{"compound": "orthorhombic TaVO5", "space_group": "Pnma, orthorhombic", "system": "neutral vanadium vacancy (Vac_{V}), 28-atom host supercell", "method": "r²SCAN", "remark": "doubtful: the cell, or its vacuum, may be too small for this result", "largest local spin magnetic moment μ_spin [μ_B]": 0.821}